DFT results

1. NaSbSe$_2$ [C2/c, no. 15]: HSEsol magnetic moment 0.00 μB per atom
2. MgAl2SiP4 [Cmc21]: r²SCAN magnetic moment 0.00 μB per atom